Within rev-vdW-DF2, the band of the bend of OH bonded to Si (mixed with the rock of CH3 bonded to Si; Si-O stretch of OH bonded to Si; 2 modes per cell) at the reacting site after the step O-H* + SiMe3(NMe2) → O-SiMe3* + HNMe2 on SiO2(101) (α-cristobalite, 4.9 single silanols/nm²) (1.6 nm² surface cell) (remark: not checked against measurements; the product may have lower forms) is found to have an IR band intensity per simulation cell (electric field along the surface normal) of 220 km/mol.